- Zr2Ni2Sb, (100) film, about 10 Å thick (on the ordered crystal's own axes), with Cu for the outermost Ni: r2SCAN work function 3.8 eV